{"formula": "amorphous Al2O3 with 7.2 OH per 100 Å² of surface", "case": "reaction [C4H12NSi]* + Mo(PhEt)2 → [C4H12NSi]Mo(PhEt)* + PhEt (Mo(PhEt)2 = bis(ethylbenzene)molybdenum) at a full inhibitor layer of bis(dimethylamino)dimethylsilane (bound by SiMe2(NMe2)2 + H* → SiC4H12N* + C2H7N; 1.8 per nm²), 1.11 nm² cell, gas at 10 Pa", "xc": "transition-state theory on HSE06-D3(BJ)//r2SCAN+rVV10", "remark": "not checked against measurements; crowded by its periodic images; from a constrained structure, not a true saddle; one patch of a glass that a learned potential made; the slab has a lower form; with estimated vibrations", "log10 of the net rate per site in s⁻¹, ignoring competing reactions (150 °C)": -21.5, "log10 of the net rate per site in s⁻¹, ignoring competing reactions (250 °C)": -17.2, "log10 of the net rate per site in s⁻¹, ignoring competing reactions (350 °C)": -14.5}
{"formula": "bare Ru(0001)", "case": "reaction [C4H11O3P]* + Ru(PhEt)(Et-chd) → [C4H11O3P]Ru(PhEt)* + Et-chd (Ru(PhEt)(Et-chd) = (1-ethyl-1,4-cyclohexadiene)(ethylbenzene)ruthenium) at a full inhibitor layer of butylphosphonic acid (bound by BuPO3H2 → PC4H10O3* + ½ H2; 5.7 per nm²), 1.57 nm² cell, gas at 10 Pa", "xc": "transition-state theory on rev-vdW-DF2//r2SCAN+rVV10", "remark": "not checked against measurements; crowded by its periodic images; from a constrained structure, not a true saddle; its electronic state is in doubt; the final products' energy is unknown; the reference layer relaxed to a lower form; with estimated vibrations", "log10 of the net rate per site in s⁻¹, ignoring competing reactions (150 °C)": -76.9, "log10 of the net rate per site in s⁻¹, ignoring competing reactions (250 °C)": -62.3, "log10 of the net rate per site in s⁻¹, ignoring competing reactions (350 °C)": -52.3}
{"formula": "amorphous SiO2 with 4.1 OH per 100 Å² of surface", "case": "reaction [C7H17NO2Si]H* + Ru(EtCp)2 → [C7H17NO2Si]Ru(EtCp)* + EtCpH (Ru(EtCp)2 = bis(ethylcyclopentadienyl)ruthenium) at a full inhibitor layer of (3-aminopropyl)triethoxysilane (bound by APTES + H* → SiC7H18NO2* + C2H6O; 1.4 per nm²), 1.45 nm² cell, gas at 10 Pa", "xc": "transition-state theory on rev-vdW-DF2//r2SCAN+rVV10", "remark": "not checked against measurements; an unconfirmed saddle; one patch of a glass that a learned potential made; the separated products may be too high; the slab has a lower form; with estimated vibrations", "log10 of the net rate per site in s⁻¹, ignoring competing reactions (150 °C)": -27.4, "log10 of the net rate per site in s⁻¹, ignoring competing reactions (250 °C)": -21.9, "log10 of the net rate per site in s⁻¹, ignoring competing reactions (350 °C)": -18.2}
{"formula": "clean Cu(111) surface", "case": "reaction Hf(OiPr)4 → C12H27HfO4* + H* (by C-H scission; Hf(OiPr)4 = tetraisopropoxohafnium) at a full inhibitor layer of butanethiol (bound by BuSH → C4H9S* + ½ H2; 6.1 per nm²), less one molecule per cell,, 1.48 nm² cell, gas at 10 Pa", "xc": "transition-state theory on r2SCAN+rVV10", "remark": "not checked against measurements; a surface atom is drawn up, over an unknown barrier; an unconfirmed saddle; assumes that the H is carried off; with estimated vibrations", "log10 of the net rate per site in s⁻¹, ignoring competing reactions (150 °C)": -17.4, "log10 of the net rate per site in s⁻¹, ignoring competing reactions (250 °C)": -14.9, "log10 of the net rate per site in s⁻¹, ignoring competing reactions (350 °C)": -13.1}
{"formula": "amorphous Si3N4 with 4.3 NH2 and 4.3 NH per nm²", "case": "reaction WF6 → WF5* + F* at a full inhibitor layer of acetic acid (bound by AcOH + NH2* → C2H3O2* + NH3; 4.3 per nm²), less one molecule per cell,, 1.16 nm² cell, gas at 10 Pa", "xc": "transition-state theory on HSE06-D3(BJ)//r2SCAN+rVV10", "remark": "not checked against measurements; its edge-sharing tetrahedra may be unusually reactive; one patch of a glass that a learned potential made; the product can fall back, so it assumes a further step that takes 1 s; the slab has a lower form; with estimated vibrations", "log10 of the net rate per site in s⁻¹, ignoring competing reactions (250 °C)": -3.3, "log10 of the net rate per site in s⁻¹, ignoring competing reactions (400 °C)": -5.3, "log10 of the net rate per site in s⁻¹, ignoring competing reactions (550 °C)": -6.6}
{"formula": "TiN (100), bare", "case": "reaction Ru(tmm)(CO)3 → Ru(tmm)(CO)2* + CO* (Ru(tmm)(CO)3 = tricarbonyl(trimethylenemethane)ruthenium) at a full inhibitor layer of acetic acid (bound by AcOH → C2H3O2* + ½ H2; 5.6 per nm²), less one molecule per cell,, 1.78 nm² cell, gas at 10 Pa", "xc": "transition-state theory on r2SCAN+rVV10", "remark": "not checked against measurements; no saddle was found; the product can fall back, so it assumes a further step that takes 1 s; the products lie above the transition state; with estimated vibrations", "log10 of the net rate per site in s⁻¹, ignoring competing reactions (150 °C)": -12.4, "log10 of the net rate per site in s⁻¹, ignoring competing reactions (250 °C)": -12.6, "log10 of the net rate per site in s⁻¹, ignoring competing reactions (350 °C)": -12.7}
{"formula": "clean Mo(110) surface", "case": "reaction Hf(NMe2)4 → Hf(NMe2)3* + NMe2* (Hf(NMe2)4 = tetrakis(dimethylamido)hafnium) at a full inhibitor layer of pyridine (bound by pyridine → C5H4N* + ½ H2; 4.6 per nm²), less one molecule per cell,, 1.54 nm² cell, gas at 10 Pa", "xc": "transition-state theory on optB88-vdW//r2SCAN+rVV10", "remark": "not checked against measurements; with estimated vibrations", "log10 of the net rate per site in s⁻¹, ignoring competing reactions (150 °C)": -20.8, "log10 of the net rate per site in s⁻¹, ignoring competing reactions (250 °C)": -18.0, "log10 of the net rate per site in s⁻¹, ignoring competing reactions (350 °C)": -16.4}
{"formula": "bare W(110)", "case": "reaction Ta(NtBu)(NMe2)3 → C10H26N4Ta* + H* (by C-H scission; Ta(NtBu)(NMe2)3 = (tert-butylimido)tris(dimethylamido)tantalum), 1.13 nm² cell, gas at 10 Pa", "xc": "transition-state theory on rev-vdW-DF2//r2SCAN+rVV10", "remark": "this method missed its lab check on sticking probabilities; with estimated vibrations", "log10 of the net rate per site in s⁻¹, ignoring competing reactions (150 °C)": 4.1, "log10 of the net rate per site in s⁻¹, ignoring competing reactions (250 °C)": 4.1, "log10 of the net rate per site in s⁻¹, ignoring competing reactions (350 °C)": 4.0, "log10 of the net rate per site in s⁻¹, ignoring competing reactions (450 °C)": 4.0}